Simulation summary

When CaCu4As2 in R-3m is calculated with r2SCAN, the ρ is 6.66 g cm⁻³, the crystal binding energy relative to isolated atoms is 3.75 eV/atom and the D(EF) is 0.183 per eV per atom. When MoIn2O6 in P321, No. 150 is calculated with r2SCAN, the ρ is 6.37 g cm⁻³, the energy relative to the most stable decomposition products is 53 meV per atom and the crystal binding energy relative to isolated atoms is 4.97 eV/atom. When CoBe5 in F-43m is calculated with r2SCAN, the ρ is 3.61 g cm⁻³, the energy relative to the most stable decomposition products is 10 meV per atom, the crystal binding energy relative to isolated atoms is 4.10 eV/atom and the D(EF) is 0.42 per eV per atom. As measured, CoBe5 (phase not stated) has a density of 3.446 g/cm³ (X-ray density). We ran r2SCAN+U on CrIr2V3O12 in Cmmm and found that its ρ is 7.11 g cm⁻³, its energy relative to the most stable decomposition products is 44 meV per atom and its D(EF) is 0.30 per eV per atom. We ran r2SCAN on Ca2P in R-3m, No. 166 and found that its ρ is 1.81 g cm⁻³, its energy relative to the most stable decomposition products is 107 meV per atom, its crystal binding energy relative to isolated atoms is 3.55 eV/atom and its D(EF) is 0.31 per eV per atom. When TiN2 in I4/mmm, No. 139 is calculated with r2SCAN, the ρ is 3.86 g cm⁻³, the energy relative to the most stable decomposition products is 152 meV per atom, the crystal binding energy relative to isolated atoms is 5.93 eV/atom and the D(EF) is 0.52 per eV per atom. We ran r2SCAN on pyrite-type MgSe2 and found that its ρ is 4.46 g cm⁻³, its energy relative to the most stable decomposition products is -12 meV per atom and its crystal binding energy relative to isolated atoms is 3.25 eV/atom. We ran PBEsol on AlGaTm in P-6m2, No. 187 and found that its ρ is 7.70 g cm⁻³ and its D(EF) is 0.36 per eV per atom. When CrAlMgO4 spinel in Imma, No. 74 is calculated with r2SCAN+U, the ρ is 4.00 g cm⁻³ and the energy relative to the most stable decomposition products is 2 meV per atom. We ran r2SCAN on BeNa2F4 in Ama2, No. 40 and found that its ρ is 2.70 g cm⁻³ and its crystal binding energy relative to isolated atoms is 4.60 eV/atom. Experimentally, BeNa2F4 (Pnma) has a density of 2.47 g/cm³. We ran r2SCAN+rVV10 on Al4As2S3 in Pca2_1, No. 29 and found that its ρ is 2.92 g cm⁻³, its energy relative to the most stable decomposition products is 31 meV per atom and its crystal binding energy relative to isolated atoms is 4.31 eV/atom. When LaFeC in P42/mmc is calculated with r2SCAN, the ρ is 6.20 g cm⁻³, the energy relative to the most stable decomposition products is 92 meV per atom, the crystal binding energy relative to isolated atoms is 5.51 eV/atom and the D(EF) is 0.15 per eV per atom. We ran r2SCAN on pyrite-type IrO2 and found that its ρ is 12.78 g cm⁻³, its energy relative to the most stable decomposition products is 82 meV per atom, its crystal binding energy relative to isolated atoms is 5.14 eV/atom and its D(EF) is 0.48 per eV per atom. When IrO2 (tetragonal, P42/mnm) is measured, the density is 11.7 g/cm³ (298 K) and the cohesive energy is 4.6736 eV per atom (0 K). We ran r2SCAN on NbTi2CoS6 in R-3, No. 148 and found that its ρ is 4.23 g cm⁻³, its energy relative to the most stable decomposition products is 41 meV per atom, its crystal binding energy relative to isolated atoms is 5.12 eV/atom and its D(EF) is 0.40 per eV per atom. We ran rev-vdW-DF2 on WSi2As2P2 in R3m, No. 160 and found that its ρ is 5.36 g cm⁻³ and its energy relative to the most stable decomposition products is 52 meV per atom. When BiOCl in R-3m, No. 166 is calculated with r2SCAN+rVV10, the ρ is 6.80 g cm⁻³ and the crystal binding energy relative to isolated atoms is 3.57 eV/atom. Experiment gives BiOCl (phase not stated) a density of 7.72 g/cm³ (288 K, described as amorphous). We ran r2SCAN on Nb2Ta2SrO6 in P4/mmm, No. 123 and found that its ρ is 8.68 g cm⁻³, its energy relative to the most stable decomposition products is 37 meV per atom, its crystal binding energy relative to isolated atoms is 6.99 eV/atom and its D(EF) is 0.17 per eV per atom. We ran r2SCAN+U on TiV2O6 in C2/m and found that its ρ is 3.90 g cm⁻³ and its energy relative to the most stable decomposition products is 8 meV per atom. We ran r2SCAN+D4 on α-MoTe2 and found that its ρ is 7.51 g cm⁻³ and its energy relative to the most stable decomposition products is -79 meV per atom. When MoTe2 (P63/mmc) is measured, the density is 7.7 g/cm³. When Zr3C2Br2 in P-3m1, No. 164 is calculated with r2SCAN, the ρ is 5.88 g cm⁻³, the energy relative to the most stable decomposition products is 8 meV per atom, the crystal binding energy relative to isolated atoms is 6.30 eV/atom and the D(EF) is 0.19 per eV per atom. When villiaumite (NaF) is calculated with r2SCAN, the ρ is 2.88 g cm⁻³, the energy relative to the most stable decomposition products is -623 meV per atom and the crystal binding energy relative to isolated atoms is 3.93 eV/atom. In experiments on NaF (Fm-3m), the density is 2.8021 g/cm³ (villiaumite, X-ray) and the cohesive energy is 181.8 kcal/mol (experimental atomization energy per formula unit). When Nb4NiTe4 in Pbam, No. 55 is calculated with r2SCAN+rVV10, the ρ is 6.71 g cm⁻³, the energy relative to the most stable decomposition products is 11 meV per atom, the crystal binding energy relative to isolated atoms is 5.15 eV/atom and the D(EF) is 0.62 per eV per atom. When Ta9VO25 in I-4 is calculated with r2SCAN+U, the ρ is 7.29 g cm⁻³ and the energy relative to the most stable decomposition products is -12 meV per atom. When AuCu4Ca in Cmmm, No. 65 is calculated with r2SCAN, the ρ is 8.63 g cm⁻³, the crystal binding energy relative to isolated atoms is 3.75 eV/atom and the D(EF) is 0.382 per eV per atom. We ran r2SCAN on HfB2O5 in P1, No. 1 and found that its ρ is 6.34 g cm⁻³ and its crystal binding energy relative to isolated atoms is 7.07 eV/atom. We ran r2SCAN on ZnCaSb2 in I4/mmm, No. 139 and found that its ρ is 5.60 g cm⁻³, its energy relative to the most stable decomposition products is 33 meV per atom, its crystal binding energy relative to isolated atoms is 2.77 eV/atom and its D(EF) is 0.14 per eV per atom. We ran r2SCAN+rVV10 on ThB2C in Pmma, No. 51 and found that its ρ is 8.92 g cm⁻³, its energy relative to the most stable decomposition products is 11 meV per atom, its crystal binding energy relative to isolated atoms is 7.23 eV/atom and its D(EF) is 0.18 per eV per atom. When Bi2Mg2Ca in P-3m1, No. 164 is calculated with r2SCAN, the ρ is 5.59 g cm⁻³, the energy relative to the most stable decomposition products is -92 meV per atom and the crystal binding energy relative to isolated atoms is 2.72 eV/atom. Measurements on it find a density of 5.8 g/cm³ (Al2CaSi2 type, direct density measurement). We ran r2SCAN on MoCrB2 in Amm2 and found that its ρ is 7.41 g cm⁻³, its energy relative to the most stable decomposition products is 34 meV per atom, its crystal binding energy relative to isolated atoms is 5.82 eV/atom and its D(EF) is 0.68 per eV per atom. When PbS2 in P-3m1, No. 164 is calculated with vdW-DF-cx, the ρ is 6.74 g cm⁻³, the energy relative to the most stable decomposition products is 342 meV per atom and the D(EF) is 0.60 per eV per atom. When Al5Co2 in P6_3/mmc, No. 194 is calculated with r2SCAN, the ρ is 4.45 g cm⁻³, the energy relative to the most stable decomposition products is -17 meV per atom, the crystal binding energy relative to isolated atoms is 4.32 eV/atom and the D(EF) is 0.12 per eV per atom. Measurements on it find a density of 4.329 g/cm³ (X-ray). When BaPdCu in Pmmm (no spin) is calculated with r2SCAN+rVV10, the ρ is 6.93 g cm⁻³, the crystal binding energy relative to isolated atoms is 3.88 eV/atom and the D(EF) is 0.386 per eV per atom.